Calculated properties

RPBE//r2SCAN+rVV10 gives the reaction Hf(acac)3* + F* + Hacac(g) → Hf(acac)4* + HF(g) at a top Hf atom (originally bonded to 6 F; already out on the surface, 6.3 Å from its lattice site) on fluorinated (1̄11) surface of monoclinic HfO₂ with 18.3 F atoms per nm² (1.31 nm² supercell with the surface rebuilt) (remark: not checked against measurements; a state may be metastable; crowded by its periodic images; the surface has many rebuilt forms, and lower ones may exist; the surface is metastable, as it has a lower form) a reaction energy of ligand uptake of 2.21 eV.